LDA run on CaLa2ZrO6 (R-3), (11-20) surface, 6.0 Å film (remark: doubtful: it includes the strain energy of another functional's geometry) finished: surface energy = 1.0 J/m²
r²SCAN run on hexagonal SrZnSi (P6₃/mmc, #194), (112̄0) facet, film 8.5 angstroms in thickness finished: surface energy = 1.0 J/m²
r2SCAN+rVV10 run on monoclinic ScBi₃O₆ (P2₁/c, #14), (010) facet, film 12.3 angstroms in thickness finished: surface energy = 0.7 J/m²
GGA-PBEsol run on rhombohedral Ge₄S₂SeTe (R3m, #160), (112̄0) facet, film 7.8 angstroms in thickness finished: surface energy = 0.3 J/m²
r²SCAN run on monoclinic Zr₂CoSi₂ (C2/m, #12), (001) facet, film 8.2 angstroms in thickness finished: surface energy = 2.0 J/m²
r2SCAN+SOC run on orthorhombic LiLaGe₂ (Pnma, #62), (001) facet, film 10.8 angstroms in thickness (remark: doubtful: it includes the strain energy of another functional's geometry) finished: surface energy = 1.0 J/m²
GGA-PBEsol run on orthorhombic BaNiO₂ (Cmcm, #63), (100) facet, film 14.1 angstroms in thickness finished: surface energy = 1.2 J/m²
PET-OMAD-S (machine-learned potential) run on beta-TiCu₄, (001) facet, film 19.2 angstroms in thickness finished: surface energy = 2.1 J/m²
MACE-MPA-0 (machine-learned potential) run on D019 Ni₃In, (0001) facet, film 4.2 angstroms in thickness finished: surface energy = 1.3 J/m²
r2SCAN+SOC run on tetragonal Ta₂MoGa (P4/mmm, #123), (110) facet, film 7.0 angstroms in thickness finished: surface energy = 2.2 J/m²
SCAN run on hexagonal MgPbSSe (P6̄m2, #187), (112̄0) facet, film 4.0 angstroms in thickness (remark: doubtful: it includes the strain energy of another functional's geometry) finished: surface energy = 0.2 J/m²
r²SCAN run on trigonal Pb₆STe₅ (P3̄m1, #164), (101̄0) facet, film 7.8 angstroms in thickness finished: surface energy = 0.4 J/m²
HISS run on tetragonal Nb₂MoGa₂ (P4/mbm, #127), (101) facet, film 9.3 angstroms in thickness (remark: doubtful: it includes the strain energy of another functional's geometry) finished: surface energy = 2.7 J/m²
r²SCAN run on tetragonal lithium hexafluorostannate (P4₂/mnm, #136), (001) facet, film 18.4 angstroms in thickness finished: surface energy = 0.3 J/m²
LDA run on rhombohedral RhCo₄ (R3̄m, #166), (101̄1) facet, film 8.8 angstroms in thickness (remark: doubtful: it includes the strain energy of another functional's geometry) finished: surface energy = 2.9 J/m²
GGA-PBEsol run on orthorhombic Cu₂GeS₂Se (Imm2, #44), (010) facet, film 5.6 angstroms in thickness finished: surface energy = 0.4 J/m²
HSE06 run on Sc3Te4 (C2/m), (001) surface, 18.8 Å film (remark: doubtful: it includes the strain energy of another functional's geometry) finished: surface energy = 0.9 J/m²
GGA-PBEsol run on tetragonal Pt₂Ni (I4₁/amd, #141), (001) facet, film 5.7 angstroms in thickness finished: surface energy = 2.6 J/m²
r²SCAN run on cubic Cs₂NaTiF₆ (Fm3̄m, #225), (110) facet, film 6.2 angstroms in thickness (remark: doubtful: the reference from which the result counts may be unsound) finished: surface energy = 0.3 J/m²
GGA-PBEsol run on orthorhombic Ba₂CaS₃ (Immm, #71), (001) facet, film 13.0 angstroms in thickness finished: surface energy = 0.7 J/m²
HSE06 run on tetragonal Zr₂Sn (I4/mcm, #140), (101) facet, film 10.9 angstroms in thickness (remark: doubtful: it includes the strain energy of another functional's geometry) finished: surface energy = 1.6 J/m²
LDA run on hexagonal RbZnP (P6₃/mmc, #194), (112̄0) facet, film 4.1 angstroms in thickness (remark: doubtful: it includes the strain energy of another functional's geometry) finished: surface energy = 0.6 J/m²
optB88-vdW run on WPt2Ni2 (C2/m), (100) surface, 9.0 Å film (remark: doubtful: it includes the strain energy of another functional's geometry) finished: surface energy = 3.1 J/m²
r²SCAN run on monoclinic PdNiSn₄ (P2₁/c, #14), (010) facet, film 10.4 angstroms in thickness (remark: doubtful: the cells may differ in a second way, such as a distortion that only some of them made, so their differences needn't come from the stated change) finished: surface energy = 0.7 J/m²